First-principles data

Calculations on TiNbSe4 in Cmmm with DFT (PBE) yield a ΔEf of -0.8 eV atom⁻¹.
Calculations on the lead zirconium oxide PbZrO3 in P4mm with DFT (r2SCAN) yield a ΔEf of -2.8 eV atom⁻¹.